Simulation summary

Q: What does LDA+U give for orthorhombic WFeO4Cl (Pmmn, no. 59) (uudd state)?
A: The maximum spin magnetic moment on a single atom is 3.830 Bohr magnetons and the ΔE vs. the FM-start solution is -6.619 meV per Fe atom.

Task: estimate the HSE06 result for Cd2SeTe (P3m1).
Answer: computed min. direct gap 1.056 eV, Voigt–Reuss–Hill shear modulus 15.10 GPa, Hill-averaged Young's modulus 40.62 GPa, elastic tensor component C11 64.97 GPa, elastic tensor component C12 35.62 GPa and elastic tensor component C13 29.62 GPa

Task: estimate the MN15-L result for tetragonal Zn5Pd4Pt (P4/mmm, no. 123).
Answer: electronic density of states near the Fermi level (within about 0.2 eV) 0.301 states/eV per atom

Q: What does MACE-MPA-0 (machine-learned potential) give for Ag5Zn3 (P2/m)?
A: The cell volume per atom is 17 A^3/atom.

Q: What does PET-OMat-S (machine-learned potential) give for rhombohedral SnSc2CdO6 (R3, no. 146) (uniaxial strain ∥ [0001]: -1%)?
A: The cell volume per atom is 13 A^3/atom.

Q: What does HSE06 give for rhombohedral ZnNi3O7 (R-3, no. 148) (+1% biaxial strain parallel to (0001))?
A: The cell length a is 7.419 Å, the cell length c is 14.17 Å, the calculated density is 5.213 g/cm³, the mean nearest-neighbour (NN) spacing is 1.849 Å, the smallest first-neighbour distance of zinc is 1.955 Å and the longest Zn–neighbour distance in the first coordination sphere is 1.996 Å.

Task: estimate the HSE06 result for tetragonal tin selenide (SnSe) (I4/m, no. 87) (-0.8% biaxial strain parallel to (001)).
Answer: computed min. direct gap 1.745 eV
As measured, unstrained SnSe (orthorhombic, Pnma) has a smallest direct gap of 1.2 eV (300 K).

Q: What does PBEsol give for MgCu2SiSSe3 (Cm) (+0.8% biaxial strain in the (001) plane)?
A: The hole effective mass (harmonic mean over directions) is 0.392 mₑ, the E_strain is 0.644 meV per atom and the average in-plane stress (σ_xx + σ_yy)/2 (tensile > 0) is 0.622 GPa.

Q: What does r²SCAN give for monoclinic Al2Mg3SiO8 (Cm, no. 8) (+1% biaxial strain parallel to (010))?
A: The longest Mg–neighbour distance in the first coordination sphere is 2.056 Å and the strain perpendicular to the (010) plane is -0.733 %.

Task: estimate the r2SCAN+D3(BJ) result for triclinic C16H22Br6F2As2Sn (P-1, no. 2).
Answer: bulk modulus B_0 9 GPa

Task: estimate the PBEsol result for trigonal ordered Hg0.25Cd0.75S0.875Se0.125 (P3m1, no. 156) (-1% biaxial strain parallel to (11-20)).
Answer: computed min. direct gap 0.218 eV

Q: What does HISS give for rhombohedral Mo6Ta (R-3m, no. 166)?
A: The electronic density of states near the Fermi level (within about 0.2 eV) is 0.368 states/eV per atom and the energy difference ΔE with respect to the I4/mmm phase is 18.54 meV per atom.